HfRh6Si4 in P-6m2, no. 187, point defect Co_Rh (5-fold site), 1 of 18 replaced by DFT-r2SCAN → a 6.918 Å, c-axis lattice parameter 3.681 Å, doped-site bond distance d_avg, averaged over the 5 nearest neighbours 2.391 Å, per-atom volume change ΔV/V0 -0.865 %
CaAgGe2 in P21/m, (010) surface, 4.2 Å film by DFT-PBEsol → D(E) averaged from about 0.2 eV below to about 0.2 eV above EF 0.840 states/eV per atom